First-principles data

| Compound | Space group | Case | Method | Remark | Result | measured |
|---|---|---|---|---|---|---|
| ZnInNO | Pmc21 | (010) surface, 17.4 Å film | optB88-vdW | doubtful: the gap is so narrow that the bands may be crossed or inverted | theoretical E_gap 0.14 eV | - |
| Si6CGe5 | Pm, no. 6 | neutral C interstitial, 24-atom supercell, referenced to the pure elements | r²SCAN+SOC | doubtful: it includes the strain energy of another functional's geometry | ΔEf 0.94 eV | - |
| Ag4AlInGa2S8 | C2/m, no. 12 | - | SG4 | doubtful: it includes the strain energy of another functional's geometry | formation enthalpy -0.42 eV atom⁻¹ | - |
| Sr2Pd4ZnP3 | P-4m2 | Cd substituting for Pd (site 1 of 3), 1 in 16 | vdW-DF3-opt1 | - | substitution energy E_sub 0.88 eV | - |
| Ba2Na2SeSF2 | Imma | - | hybrid DFT (HSE06) | - | energy of mixing ΔE_mix (reference states: BaNaSeF and BaNaSF, both in space group P4/nmm) 2.959 meV atom⁻¹ | - |
| iridium tungsten oxide IrWO5 | Amm2, no. 38 | N on the O site (next to 2 W), 10% N doping | DFT (r2SCAN) | - | density of states N(E) averaged over approximately EF ± 0.4 eV 0.193 states/eV per atom | - |
| Ca6Zn5Ga intermetallic | C2/m, no. 12 | Al on the Zn site (site 2 of 3), 1/15 substitution | PET-OMAD-S (machine-learned potential) | - | substitution energy E_sub 0.04 eV | - |
| magnesium cadmium sulfide MgCdS2 | Pmc21, no. 26 | (010) surface plane, 14.1 Å thick film | r²SCAN+rVV10 | - | ionization potential (IP) 6.67 eV | - |
| W8Ge2GaSi13 | I4mm, no. 107 | short dopant–dopant distance | DFT (r2SCAN) | - | unit-cell edge length a 9.129 Å; lattice parameter c 15.80 Å; shortest Ga···Ga pair distance d_min 2.615 Å | - |
| vanadium gallium carbide V3GaC2 | P63/mmc, no. 194 | neutral vacancy on the Ga sublattice, 48-atom host supercell | hybrid DFT (HSE06) | - | density of states N(E) averaged over approximately EF ± 0.4 eV 0.395 states/eV per atom | - |
| behoite (BeH2O2) | - | Se on the O site (site 2 of 2), 1/16 substitution | DFT (r2SCAN) | - | substitution energy E_sub 4.72 eV | - |
| silver indium telluride (010) surface | Pna21, no. 33 | 13.6 Å thick film | hybrid DFT (HSE06) | - | theoretical E_gap 1.64 eV | bulk AgInTe2 (chalcopyrite, I-42d): band gap = 0.96 eV |
| lanthanum manganese iron silicide LaMnFeSi2 | I-4m2, no. 119 | - | HSEsol | - | density of states N(E) averaged over approximately EF ± 0.4 eV 0.393 states/eV per atom; electron spin polarization in an energy window around EF -30.51 %; largest atomic spin magnetic moment 3.794 μB | - |
| CuClI (100) surface | P-1, no. 2 | 8.1 Å thick film | HISS | - | theoretical E_gap 0.00 eV | - |
| Ta4Al5 intermetallic | I4/mmm, no. 139 | Pb on the Al site (next to 8 Al and 4 Ta), 1/15 substitution | DFT (r2SCAN) | - | substitution energy E_sub 2.35 eV | - |
| palladium cobalt antimonide PdCoSb4 | P21/c, no. 14 | - | r²SCAN+rVV10 | - | formation enthalpy -0.18 eV atom⁻¹ | - |
| cubic perovskite BaFeO3 | - | - | v2-sregTM | - | density of states N(E) averaged over approximately EF ± 0.4 eV 0.247 states/eV per atom; electron spin polarization in an energy window around EF -15.66 %; largest atomic spin magnetic moment 3.081 μB | - |
| Rh2Co5Ni intermetallic | R3m, no. 160 | (11-20) surface plane, 3.8 Å thick film | DFT (r2SCAN) | - | density of states N(E) averaged over approximately EF ± 0.2 eV 1.063 states/eV per atom; electron spin polarization in an energy window around EF -54.88 %; largest atomic spin magnetic moment 2.171 μB | - |
| Ga5P4Sb (100) surface | I-4, no. 82 | 17.6 Å thick film | hybrid DFT (HSE06) | - | theoretical E_gap 1.76 eV | - |
| MgGa2Al2 | I4/mmm | (100) surface, 10.3 Å film | r²SCAN+SOC | - | workfunction 4.37 eV | - |
| vanadium manganese tin silicide V2MnSn5Si | C2, no. 5 | - | DFT-PBEsol | - | formation enthalpy 0.11 eV atom⁻¹ | - |
| copper indium gallium oxide CuInGa4O8 | F-43m, no. 216 | - | DFT (r2SCAN) | - | unit-cell edge length a 8.471 Å | - |
| WSSe | Pm | sheet, 1 layer | rev-vdW-DF2 | - | electron affinity 3.95 eV | - |
| BaGeAs2O8 | C2/m, no. 12 | neutral Ge-on-As antisite, 36-atom supercell, referenced to the pure elements | DFT-PBEsol | doubtful: two programs disagree under PBEsol | ΔEf 1.02 eV | - |